| formula | space group | method | result |
|---|---|---|---|
| NaLaSSe | R3m | PBEsol | Debye temperature from elastic constants 254.5 K |
| ZnPb3Te4 | P-43m | HSE06 | E_form -0.29 eV atom⁻¹ |